{"formula": "GaIn₃Se₂S₂", "sg": "R3m, #160", "case": "uniaxially strained by +3% along [112̄0], zero transverse strain", "xc": "HSE06+D3(BJ)", "remark": "without LO-TO splitting", "top optical phonon [cm⁻¹]": 292}